DFT results

Calculations on a (10-11)-oriented surface of Co6MoSi6 (space group P6/mmm) (11.0 Å film) with PET-OMat-S (machine-learned potential) yield a surface energy per unit area of 1.98 J/m^2.
With PET-OMat-S (machine-learned potential), we obtain for a (110)-oriented surface of half-Heusler ZrCoBi (4.4 Å film) a surface energy per unit area of 1.24 J/m^2.
Calculations on the (100) surface of FePCl (space group Pmn21) (8.3 Å film) with DFT (PBE) (remark: doubtful) yield a surface energy per unit area of 0.97 J/m^2.
With DFT (LDA), we obtain for the (100) surface of Li3Ga2AlO6 (space group C2/m) (8.6 Å film) a surface energy per unit area of 1.91 J/m^2.
With vdW-DF, we obtain for a (010)-oriented surface of PtPdSi2 (space group Pmc21) (6.1 Å film) (remark: doubtful: it includes the strain energy of another functional's geometry) a surface energy per unit area of 1.66 J/m^2.
With SevenNet-l3i5 (machine-learned potential), we obtain for a (10-10)-oriented surface of NiAs-type TiS (5.6 Å film) a surface energy per unit area of 0.69 J/m^2.
Calculations on a (11-20)-oriented surface of hcp Y (5.4 Å film) with PET-OMat-S (machine-learned potential) yield a surface energy per unit area of 0.94 J/m^2.
With DFT (LDA), we obtain for a (100)-oriented surface of ordered Zr0.5Ti0.5Si (space group P21/m) (10.3 Å film) (remark: doubtful: it includes the strain energy of another functional's geometry) a surface energy per unit area of 2.13 J/m^2.
Calculations on a (0001)-oriented surface of hcp Ag (space group P63/mmc) (14.1 Å film) with MEAM (force field) yield a surface energy per unit area of 0.82 J/m^2. When Ag (Fm-3m) is measured, the mean surface energy is 1.14 J/m² (crystal-vapor).
With DFT (PBE), we obtain for the (001) surface of monoclinic GaAlO3 (space group C2/m) (11.0 Å film) (remark: doubtful: it includes the strain energy of another functional's geometry) a surface energy per unit area of 1.83 J/m^2.
With vdW-DF2, we obtain for a (100)-oriented surface of TaNiAl2 (space group I-4m2) (5.7 Å film) (remark: doubtful: it includes the strain energy of another functional's geometry) a surface energy per unit area of 1.66 J/m^2.
Calculations on a (111)-oriented surface of L12 NiAu3 (space group Pm-3m) (4.6 Å film) with PET-OMAD-S (machine-learned potential) yield a surface energy per unit area of 1.15 J/m^2.
With MACE-MPA-0 (machine-learned potential), we obtain for a (11-20)-oriented surface of ordered In0.5Ga0.5P (space group P3m1) (4.0 Å film) a surface energy per unit area of 0.48 J/m^2.
Calculations on a (11-20)-oriented surface of Ir2GaPb (space group P-6m2) (7.9 Å film) with DFT (PBE) yield a surface energy per unit area of 1.16 J/m^2.
Calculations on a (111)-oriented surface of pyrite-type MgTe2 (4.1 Å film) with PBE+D3(BJ) (remark: doubtful: it includes the strain energy of another functional's geometry) yield a surface energy per unit area of 0.98 J/m^2.
With DFT (PBE), we obtain for the (10-10) surface of Zr2InC MAX phase (space group P63/mmc) (14.4 Å film) (remark: doubtful: it includes the strain energy of another functional's geometry) a surface energy per unit area of 2.14 J/m^2.
With PBE+D3, we obtain for a (100)-oriented surface of PbSi2C3 (space group Imm2) (9.8 Å film) (remark: doubtful: it includes the strain energy of another functional's geometry) a surface energy per unit area of 2.20 J/m^2.
Calculations on a (101)-oriented surface of CdIn2Se4 (space group I-42m) (15.5 Å film) with PBE+D3 (remark: doubtful: it includes the strain energy of another functional's geometry) yield a surface energy per unit area of 0.60 J/m^2.
With PBE+D3(BJ), we obtain for a (110)-oriented surface of rock-salt MgO (22.5 Å film) (remark: doubtful: it includes the strain energy of another functional's geometry) a surface energy per unit area of 2.67 J/m^2. In experiments on MgO (Fm-3m), the mean surface energy is 1.2 J/m² (298 K).
With DFT (LDA), we obtain for the (110) surface of Cu (space group Fm-3m) (8.7 Å film) a surface energy per unit area of 2.06 J/m^2. Measurements on Cu (Fm-3m) find a mean surface energy of 1.78 J/m².
Calculations on the (001) surface of Sc2Pt (space group Pnma) (16.5 Å film) with PET-MAD-S 1.6 (machine-learned potential) yield a surface energy per unit area of 1.41 J/m^2.
With DFT (r2SCAN), we obtain for a (110)-oriented surface of VWGe2Si2 (space group P4/mmm) (9.1 Å film) a surface energy per unit area of 2.07 J/m^2.
With PET-OMAD-S (machine-learned potential), we obtain for a (10-10)-oriented surface of wurtzite GaN (space group P63mc) (8.4 Å film) a surface energy per unit area of 1.69 J/m^2.
With DFT (LDA), we obtain for a (11-20)-oriented surface of In2CS (space group R3m) (7.6 Å film) (remark: doubtful: it includes the strain energy of another functional's geometry) a surface energy per unit area of 1.02 J/m^2.